DFT results

Task: estimate the r2SCAN+U result for Mn2InSbO6 (R3).
Answer: lead of parallel spins over the best other order -12 meV per magnetic atom

Q: What does r2SCAN+U give for triclinic nickel rhodium oxide (Ni17Rh2O20) (P-1, no. 2)?
A: The lead of parallel spins over the best other order is -90 meV per magnetic atom.

Q: What does r2SCAN+U give for monoclinic Ba7CuFe8As16O44 (Pm, no. 6) (remark: the magnetic order is undecided)?
A: The lead of parallel spins over the best other order is -161 meV per magnetic atom.

Task: estimate the r2SCAN+rVV10 result for orthorhombic copper rhenium chloride (Cu2ReCl6) (Pnn2, no. 34).
Answer: lead of parallel spins over the best other order -24 meV per magnetic atom